| formula | symmetry | system | method | remark | result |
|---|---|---|---|---|---|
| Y₂Mn₃FeSi₄ | P4̄m2, tetragonal | Ni(Fe), 1 in 4 | N12 | - | DOS within ~0.4 eV of EF 0.678 states/eV per atom; near-EF spin polarization -13.26 %; total magnetization of the cell 25.34 μ_B; largest local spin magnetic moment μ_spin 2.100 μ_B |
| SrHfSb₂ (112̄0) surface | R3̄m, rhombohedral | 8.4 Å film | LDA | - | ionization potential 3.95 eV |
| Ir₃RhSi₄ | Pm, monoclinic | Irᵢ×, 32-atom cell | r²SCAN | doubtful: a label or description may not fit the structure that was computed | DOS within ~0.4 eV of EF 0.316 states/eV per atom |
| TiSnPt₂Se₈ | P3m1, trigonal | - | rVV10 | - | DOS within ~0.4 eV of EF 0.301 states/eV per atom |
| Zr₄AgZn (1 1 0) surface | P4/mmm, tetragonal | 9.2 Å film | HISS+SOC | doubtful: it includes the strain energy of another functional's geometry | surface energy γ 1.93 J/m² |
| Hf2ZrCoCu2Al3 | Amm2 | (010) surface, 11.1 Å film | HSE06 | - | theoretical bandgap 0.00 eV |
| Ni₂GaGeO₆ | R3, rhombohedral | In(Ga), 1 in 4 | r²SCAN | - | unit cell dimension a 4.966 Å; cell parameter along the c axis 13.45 Å; avg. dopant–NN distance (6 neighbors) 2.139 Å; relative change in volume per atom 2.075 % |
| Fe₂TlSe₂ (1 0 0) surface | I4/mmm, tetragonal | 5.4 Å film | PBEsol+DMFT | - | largest lasting magnetic moment of any d shell in the paramagnetic regime 2.623 μ_B; max. instantaneous d moment 2.807 μ_B |
| Ti₂CoCu₃Al₂ | Pm, monoclinic | In(Al) (5-fold site), 12.5% In | r²SCAN | - | unit cell dimension a 5.681 Å; lattice parameter b 3.268 Å; cell parameter along the c axis 5.860 Å; avg. dopant–NN distance (5 neighbors) 2.650 Å; relative change in volume per atom 1.650 % |
| CsRb₃Ge₂Cl₆Br₂ | Amm2, orthorhombic | - | PBEsol | doubtful | harmonic average of the effective mass of holes over crystal directions 0.193 mₑ |
| SrY2O4 | Cmcm | Na substituting for Sr, 1 in 4 | r2SCAN+D3(BJ) | - | total magnetization of the cell 1 μ_B; largest local spin magnetic moment μ_spin 0.136 μ_B |
| Pt₃Al | I4/mcm, tetragonal | Ge(Pt) (site 1 of 2), 16.7% Ge | TM | - | DOS within ~0.4 eV of EF 0.451 states/eV per atom |
| As₂OS₂ | P1, triclinic | Asᵢ×, 30-atom cell, from the pure elements | rVV10 | - | formation energy E_f 1.68 eV |
| NaAuI₃ (1 0 0) surface | C2/m, monoclinic | 11.0 Å film | PET-MAD-S 1.6+D3(BJ) (machine-learned potential) | - | surface energy γ 0.18 J/m² |
| YCoSn (1 0 0) surface | Pnma, orthorhombic | 14.4 Å film | HISS+SOC | - | theoretical bandgap 0.00 eV |
| CoCu (101̄1) surface | R3̄m, rhombohedral | 4.3 Å film | HSE06 | doubtful: the run may have ended in a false, metastable or unconverged electronic or spin state | DOS within ~0.2 eV of EF 0.269 states/eV per atom; near-EF spin polarization -12.92 %; largest local spin magnetic moment μ_spin 2.137 μ_B |